DFT results

At the DFT (r2SCAN) level, Si interstitial at the C core of the vacancy-type Frank partial in SiC (space group P6$_{3}$mc) (4H polytype, b = 1/4[0001], ξ along ⟨11-20⟩, faulted (0001) plane, lowest-energy core among those searched, 12.3 Å line length per defect) (remark: not checked against measurements) shows a charge transition level ε(+2/+1) at the dislocation core, relative to the bulk VBM of 0.71 eV, a charge transition level ε(+1/0) at the dislocation core, relative to the bulk VBM of 1.35 eV, a charge transition level ε(+3/+2) in the bulk, relative to the VBM of 0.53 eV and a charge transition level ε(+2/0) in the bulk, relative to the VBM of 1.81 eV.